Simulation summary

DFT (PBEsol) run on Sr2B4SnPbS12 (P-1, No. 2) finished: ΔE_mix vs. R-3 SrB2PbS6 and R-3 SrB2SnS6 = -1.128 meV per atom